InGaS₂Se (Cmc2₁) by MVS => me* 0.30 mₑ